| Compound | System | Method | Remark | Result |
|---|---|---|---|---|
| TiO₂(001) (anatase, hydroxylated, terminal OH at 4.7 nm⁻²) | surface O atom (bonded to Ti, and to Ti of the adsorbate; accepting an H bond from O; level with the adsorbate-free surface's top heavy atom) beside the adsorbed product of the step O-Ti(NMe2)3* + OH → O-Ti(NMe2)2(OH)* + NMe2 (earlier: Ti(NMe2)4 binds at O-H and loses NMe2 as HNMe2), coverage 0.78 per nm² | HSE06 ΔSCF on r2SCAN+rVV10 geometries | its lab check passed, but had no case like this; the real surface's full reconstruction is left out; the product may have lower forms | core-level O 1s binding energy (from the vacuum level of the adsorbate-free surface, calibrated to one measured line) 535.67 eV; core-level O 1s binding-energy shift (relative to the substrate's own line) -0.09 eV |
| α-cristobalite SiO₂(101) with 4.9 Q³ silanols/nm² | surface O atom (bonded to Si, and to La of the adsorbate; level with the adsorbate-free surface's top heavy atom) beside the adsorbed product of the step O-La(C5H5)2* + O3 → O-La(C5H5)(C5H5O3)* (earlier: LaCp3 binds at O-H and loses Cp as CpH), coverage 0.61 per nm² | PBEsol ΔSCF on r2SCAN+rVV10 geometries | its lab check passed, but had no case like this; the product may have lower forms | core-level O 1s binding energy (from the vacuum level of the adsorbate-free surface, calibrated to one measured line) 535.79 eV; core-level O 1s binding-energy shift (relative to the substrate's own line) -2.15 eV |
| (1̄11)-oriented monoclinic HfO₂ after surface hydroxylation (2.3 × 10¹⁴ terminal and 2.3 × 10¹⁴ bridging OH groups/cm²) | O atom (bonded to C, and to 2 Hf of the surface) of intact adsorbed Cr(CO)6, coverage 0.76 per nm² | PBEsol ΔSCF on r2SCAN+rVV10 geometries | its lab check passed, but had no case like this; a bond of the surface opens; less sure, as electrons probably drifted into a level that the hole pulls down | core-level O 1s binding energy (from the vacuum level of the adsorbate-free surface, calibrated to one measured line) 536.86 eV; core-level O 1s binding-energy shift (relative to the substrate's own line) 1.52 eV |
| hydroxylated monoclinic ZrO₂ (001) facet with 7.5 μ-OH groups per nm² | surface O atom (bonded to 2 Zr, and to Ti of the adsorbate; 0.9 Å below the adsorbate-free surface's top heavy atom; one of 2 alike) beside the adsorbed product of the step O-H* + Ti(OiPr)4 → O-Ti(OiPr)3* + iPrOH, coverage 0.93 per nm² | r2SCAN ΔSCF on r2SCAN+rVV10 geometries | its lab check passed, but had no case like this; the product may have lower forms | core-level O 1s binding energy (from the vacuum level of the adsorbate-free surface, calibrated to one measured line) 534.63 eV; core-level O 1s binding-energy shift (relative to the substrate's own line) -0.39 eV; initial-state part of the O 1s shift (relative to the substrate's own line) -0.40 eV; final-state (screening) part of the O 1s shift (relative to the substrate's own line) 0.01 eV |
| SnO₂(110) (rutile), hydroxylated, with 4.7 terminal OH/nm² and 4.7 bridging OH/nm² | surface O atom (bonded to 2 Sn, and to Zn of the adsorbate; 0.7 Å below the adsorbate-free surface's top heavy atom) beside the adsorbed product of the step O-H* + ZnEt2 → O-ZnEt* + C2H6, coverage 0.78 per nm² | PBEsol ΔSCF on r2SCAN+rVV10 geometries | its lab check passed, but had no case like this; the product may have lower forms | core-level O 1s binding energy (from the vacuum level of the adsorbate-free surface, calibrated to one measured line) 535.82 eV; core-level O 1s binding-energy shift (relative to the substrate's own line) -0.12 eV |
| hydroxylated β-Ga₂O₃(010) surface with 5.8 terminal and 5.8 bridging OH groups per nm² | O atom (in C2H6GaO3; bonded to 2 O; accepting an H bond from O) of the adsorbed product of the step O-GaMe2* + O3 → O-GaMe(OOOMe)* (earlier: GaMe3 binds at O-H and loses Me as CH4), coverage 0.73 per nm² | r2SCAN ΔSCF on r2SCAN+rVV10 geometries | its lab check passed, but had no case like this; the product may have lower forms; less sure, as electrons probably drifted into a level that the hole pulls down | core-level O 1s binding energy (from the vacuum level of the adsorbate-free surface, calibrated to one measured line) 539.77 eV; core-level O 1s binding-energy shift (relative to the substrate's own line) 4.03 eV; final-state (screening) part of the O 1s shift (relative to the substrate's own line) 0.44 eV |
| hydroxylated wurtzite ZnO(0001), with 5.6 bridging OH per nm² | surface O atom (bonded to H and Zn, and to B of the adsorbate; donating an H bond to O; 0.6 Å above the adsorbate-free surface's top heavy atom) beside reacted B2H6 (rearranged), coverage 0.92 per nm² | HSE06 ΔSCF on r2SCAN+rVV10 geometries | its lab check passed, but had no case like this; the slab has an unscreened polarization field; the slab's own field lowers the top's lines by roughly 0.2 eV against the substrate's; other products may be lower | core-level O 1s binding energy (from the vacuum level of the adsorbate-free surface, calibrated to one measured line) 534.68 eV; core-level O 1s binding-energy shift (relative to the substrate's own line) 1.57 eV |
| InP(110) (clean surface) | O atom (bonded to H and O) of intact adsorbed H2O2, coverage 0.68 per nm² | PBEsol ΔSCF on r2SCAN+rVV10 geometries | its lab check passed, but had no case like this; at best metastable, as a reacted form is lower; less sure, as electrons probably drifted into a level that the hole pulls down | core-level O 1s binding energy (from the vacuum level of the adsorbate-free surface, calibrated to one measured line) 537.65 eV |
| 2×1-reconstructed Si(100) slab with both atoms of every dimer singly F-terminated | O atom (in CO2; bonded to C, and to Si of the surface) of reacted CO2 (inserted into a surface Si-Si bond), coverage 0.85 per nm² | r2SCAN ΔSCF on r2SCAN+rVV10 geometries | other products may be lower | core-level O 1s binding energy (from the vacuum level of the adsorbate-free surface, calibrated to one measured line) 538.39 eV |
| hydroxylated hexagonal La2O3(0001), with 10.0 OH per nm² | O atom (bonded to C; accepting 3 H bonds from O) of intact adsorbed hexafluoroacetylacetone (enol), coverage 0.83 per nm² | r2SCAN ΔSCF on r2SCAN+rVV10 geometries | its lab check passed, but had no case like this; one of several forms of this termination; the surface is metastable, as it has a lower form; a bond of the surface opens; a little less sure, as it converged slowly | core-level O 1s binding energy (from the vacuum level of the adsorbate-free surface, calibrated to one measured line) 534.68 eV |
| OH-terminated amorphous InGaZnO₄ (6.9 OH nm⁻²) | surface O atom (bonded to Ga, and to Ti of the adsorbate; 0.4 Å below the adsorbate-free surface's top heavy atom) beside the adsorbed product of the step O-TiCl3* + H2O → O-TiCl2(OH)* + HCl (earlier: TiCl4 binds at O-H and loses Cl as HCl), coverage 0.86 per nm² | HSE06 ΔSCF on r2SCAN+rVV10 geometries | its lab check passed, but had no case like this; one small patch, and a learned potential made the glass; the surface is metastable, as it has a lower form; the product may have lower forms | core-level O 1s binding energy (from the vacuum level of the adsorbate-free surface, calibrated to one measured line) 535.79 eV; core-level O 1s binding-energy shift (relative to the substrate's own line) 1.25 eV |
| pristine copper (111) substrate | O atom (in C4H10AlO; bonded to C and Al, and to Cu of the surface) of the adsorbed product of the step AlMe2(OiPr) → AlMe(OiPr)* + Me*, coverage 1.14 per nm² | PBEsol ΔSCF on r2SCAN+rVV10 geometries | its lab check passed, but had no case like this; the product may have lower forms | core-level O 1s binding energy (from the Fermi level, calibrated to one measured line) 531.18 eV |
| 2×1-reconstructed Ge(100) slab with both atoms of every dimer singly Cl-terminated | O atom (in O4Ru; bonded to Ru, and to Ge of the surface; one of 2 alike) of reacted RuO4 (inserted into a surface bond), coverage 0.78 per nm² | PBEsol ΔSCF on r2SCAN+rVV10 geometries | its lab check passed, but had no case like this; other products may be lower; less sure, as electrons probably drifted into a level that the hole pulls down | core-level O 1s binding energy (from the vacuum level of the adsorbate-free surface, calibrated to one measured line) 536.12 eV |
| Cu₂O(111) (clean surface) | O atom (in CH3O3S; bonded to S, and to Cu of the surface) of reacted MeSO3H (split into CH3O3S (on Cu) and H (on O)), coverage 0.81 per nm² | HSE06 ΔSCF on r2SCAN+rVV10 geometries | its lab check passed, but had no case like this; another termination may be more stable; the surface is metastable, as it has a lower form; includes a rearrangement of the slab; other products may be lower | core-level O 1s binding energy (from the vacuum level of the adsorbate-free surface, calibrated to one measured line) 537.08 eV; core-level O 1s binding-energy shift (relative to the substrate's own line) 1.41 eV |
| Si0.5Ge0.5(100), with OH on each dimer's Si and H on its Ge, on alternate sides of the row | surface O atom (bonded to H, and to Si of the adsorbate; donating an H bond to O; 0.3 Å above the adsorbate-free surface's top heavy atom) beside reacted SiHCl3 (split into Cl3HOSi (with OH from the slab, with no bond to the surface) and H (on Si)), coverage 0.82 per nm² | HSE06 ΔSCF on r2SCAN+rVV10 geometries | its lab check passed, but had no case like this; one random arrangement of the alloy; other products may be lower | core-level O 1s binding energy (from the vacuum level of the adsorbate-free surface, calibrated to one measured line) 536.92 eV |